r2SCAN gives Ce2Ir3Be (R-3m) an energy of formation of -0.80 eV per atom.

r2SCAN gives magnesium zirconate (#62) an energy of formation of -3.30 eV per atom.

r2SCAN+rVV10 predicts that Br8CsH2Pu (#2) has an energy of formation of -1.09 eV per atom.

r2SCAN+rVV10 gives SrPtSb-type AsBaPt an energy of formation of -1.12 eV per atom.

r2SCAN+rVV10 gives Ca2Cl9Cs3Pu (#164) an energy of formation of -2.55 eV per atom.

r2SCAN predicts that Cu4GeP8 (#88) has an energy of formation of -0.15 eV per atom.

r2SCAN gives CsLaO12P4 (#4) an energy of formation of -2.67 eV per atom.

r2SCAN+U gives CoO6Sr3Zn (#2) an energy of formation of -2.34 eV per atom.

r2SCAN predicts that AlFeSc4 (#15) has an energy of formation of -0.13 eV per atom.

r2SCAN gives Ba6RhAg (R-3) an energy of formation of -0.18 eV per atom.

r2SCAN predicts that AgSc6Te2 (#189) has an energy of formation of -0.66 eV per atom.

r2SCAN predicts that Mg2NiSr (#63) has an energy of formation of -0.06 eV per atom.

r2SCAN predicts that Ag3O12Pd4Y (#204) has an energy of formation of -0.80 eV per atom.

r2SCAN gives BrClF2Sr2 (#99) an energy of formation of -3.49 eV per atom.

r2SCAN predicts that CaLaMg2 (P4/mmm) has an energy of formation of -0.09 eV per atom.

r2SCAN gives AlTi2V (#225) an energy of formation of -0.27 eV per atom.